Crystal; Space group; System; Functional; Remark; Result
tialite (Al2TiO5); -; Mo incorporated on the Ti sublattice (MoTi), 1 of 6 replaced; MS0; doubtful: it includes the strain energy of another functional's geometry; ΔE_sub 4.67 eV
Co3Pt2Al; -; (110) surface slab, ~8 Å thick ({110} of the parent tetragonal lattice); BLYP; -; "electronic DOS in a window of about ±0.2 eV centered on the Fermi energy 1.314 states/eV per atom; degree of spin polarisation around E_F -55.91 %; maximum local spin moment 1.946 μB"
Ti4Fe3Pd; P4/mmm; neutral Fe vacancy (site 3 of 3), 32-atom cell, from the pure elements; PBEsol; -; energy of formation 1.35 eV
Ta2WCo9; P4/mmm; neutral Ta vacancy defect (VTa), 48 atoms per supercell; r2SCAN; doubtful: the cells may be in different spin or electronic states, so their differences needn't come from the stated change; "mean outward relaxation of the nearest neighbours around the defect -0.111 Å; displacement d_max of the most displaced host atom 0.126 Å"
AlVNb2O8; Cm; -; PBEsol; -; average volume per atom 12.1 A^3/atom
TaNi2Al2Ge; I4/mmm; -; LDA; -; electronic DOS in a window of about ±0.4 eV centered on the Fermi energy 0.328 states/eV per atom
Fe3Pt2Ni5; P4/mmm; (110) surface, 5.5 Å film; r2SCAN; -; surface formation energy 2.26 J/m2
ZrCr2Al4; I4/mmm; neutral Zr-on-Al antisite, 28-atom cell; HSEsol; -; electronic DOS in a window of about ±0.4 eV centered on the Fermi energy 0.432 states/eV per atom
CaPd2In7; I4/mmm; -; vdW-DF-cx; -; electronic DOS in a window of about ±0.4 eV centered on the Fermi energy 0.375 states/eV per atom
La3CoAl3Sn2; P31m; neutral Co on the La site (CoLa), pure-element reservoirs, 27-atom supercell; PBEsol; -; energy of formation 3.46 eV
β-PbO2; P4_2/mnm; (100) surface plane, slab thickness = 12.5 Å; MS2; -; E_vac − E_VBM 7.71 eV
La3Cu8Zn; P3m1; neutral Cu vacancy defect (VCu) (next to 6 Cu, 5 La and 1 Zn), 36 atoms per supercell; PBEsol; -; electronic DOS in a window of about ±0.4 eV centered on the Fermi energy 0.581 states/eV per atom